When a random O atom in InGaZnO₄ quenched into the amorphous state at 270 K ps⁻¹ (defect-free) is calculated with r²SCAN with a full core hole (remark: such values missed their lab check; a learned potential made the glass), the O K-edge XANES centroid over 528–548 eV, mean of the 3 sites coordinated to 1 In and 2 Zn, with 1 eV broadening and energies calibrated to the measured ZnO peak is 538.52 eV and the O K-edge XANES centroid over 528–548 eV, mean of the 3 sites coordinated to 1 In and 3 Zn, with 1 eV broadening and energies calibrated to the measured ZnO peak is 538.53 eV.